When tetragonal Au1 V4 (No. 87) is calculated with PBEsol+DMFT, the largest long-lived d-shell local moment in the paramagnetic state is 0.291 μB, the instantaneous d-shell moment (maximum over sites) is 1.924 μB and the effective mass enhancement is 1.347.

We ran PBEsol+DMFT on monoclinic nickel(II) tungstate (biaxial ε∥ = -1.5%, (100) plane) (remark: not the ground state) and found that its largest long-lived d-shell local moment in the paramagnetic state is 1.845 μB and its instantaneous d-shell moment (maximum over sites) is 1.892 μB.

We ran PBEsol+DMFT on tetragonal Ga1 In1 Mn2 (No. 123) and found that its largest long-lived d-shell local moment in the paramagnetic state is 3.299 μB and its instantaneous d-shell moment (maximum over sites) is 3.496 μB.

When cubic Ga1 Pd3 (No. 221) is calculated with PBEsol+DMFT, the largest long-lived d-shell local moment in the paramagnetic state is 0.053 μB, the instantaneous d-shell moment (maximum over sites) is 0.722 μB and the effective mass enhancement is 1.087.

We ran PBEsol+DMFT on trigonal niobium subcarbide (Nb2C) (No. 164) and found that its largest long-lived d-shell local moment in the paramagnetic state is 0.000 μB, its instantaneous d-shell moment (maximum over sites) is 1.683 μB and its effective mass enhancement is 1.078.

When monoclinic As1 C1 P1 V2 (No. 10) is calculated with PBEsol+DMFT, the largest long-lived d-shell local moment in the paramagnetic state is 0.127 μB, the instantaneous d-shell moment (maximum over sites) is 1.776 μB and the effective mass enhancement is 1.143.

When orthorhombic Ge1 Ti1 Zr1 (No. 46) (at the lattice parameters of TiNbGe) is calculated with PBEsol+DMFT, the largest long-lived d-shell local moment in the paramagnetic state is 0.084 μB and the instantaneous d-shell moment (maximum over sites) is 1.630 μB.

When hexagonal Ge2 Rh3 Sc3 Si1 (No. 189) is calculated with PBEsol+DMFT, the largest long-lived d-shell local moment in the paramagnetic state is 0.058 μB, the instantaneous d-shell moment (maximum over sites) is 1.203 μB and the effective mass enhancement is 1.057.

When monoclinic Mo1 O2 Pb1 (No. 12) is calculated with PBEsol+DMFT, the largest long-lived d-shell local moment in the paramagnetic state is 2.661 μB and the instantaneous d-shell moment (maximum over sites) is 2.860 μB.

We ran PBEsol+DMFT on tetragonal Al1 Mo1 Pt2 (No. 123) and found that its largest long-lived d-shell local moment in the paramagnetic state is 0.195 μB, its instantaneous d-shell moment (maximum over sites) is 1.802 μB and its effective mass enhancement is 1.092.

We ran PBEsol+DMFT on hexagonal Mo1 N2 Zn1 (No. 194) and found that its largest long-lived d-shell local moment in the paramagnetic state is 0.063 μB and its instantaneous d-shell moment (maximum over sites) is 1.655 μB.

When orthorhombic Si6 V1 W2 (No. 69) is calculated with PBEsol+DMFT, the largest long-lived d-shell local moment in the paramagnetic state is 0.212 μB, the instantaneous d-shell moment (maximum over sites) is 1.802 μB and the effective mass enhancement is 1.129.